Computed values

The neutral Mg_Au defect (site 3 of 3) in Au4Ba2Ge3Mg in P-4m2 (30-atom cell) was studied in r²SCAN, where its average displacement of first-nearest-neighbor atoms away from the defect site equals 0.158 Å and its largest displacement of a host atom equals 0.306 Å. the Ba3O6Y2 (101) surface in I4/mmm (8.5 Å film) was studied in HSE06, where its computed lowest direct bandgap equals 3.902 eV. Within HSE06, the Hg_Zn defect (site 2 of 4) in 8H-SZn (12.5% Hg) is found to have a computed largest spacing between adjacent energy levels near the Fermi level of 2.014 eV and a computed E_gap (HOMO-LUMO) of 2.014 eV. When undoped SZn (8H, P63mc) is measured, the band gap is 3.83 eV. The Zr_Pb defect in O2Pb in Pnma (1 in 8) was studied in HSE12s (remark: doubtful: the average over energy may be far from the value at the Fermi level itself, and can even change the other way), where its N(E) within ~0.4 eV of EF equals 0.008 states/eV per atom. Within r²SCAN, the neutral Y_i defect in Cl6RbTl2Y in R3 (30-atom cell) is found to have a computed largest spacing between adjacent energy levels near the Fermi level of 2.909 eV and a computed E_gap (HOMO-LUMO) of 0.310 eV. AlMoO6Sr2 in Fm-3m was studied in r²SCAN, where its N(E) within ~0.4 eV of EF equals 0.282 states/eV per atom, its spin polarization around the Fermi energy equals 95.59 % and its highest spin magnetic moment among all atomic sites equals 0.652 μ_B. the Ga2Ru2Sc (100) surface in P4/mbm (14.1 Å film) was studied in HSE06, where its work function φ equals 4.39 eV. Within PET-OMat-S+D3(BJ) (machine-learned potential), the AlGa2InP4 (11-20) surface in P3m1 (7.8 Å film) is found to have a surface energy per unit area of 0.86 J/m^2.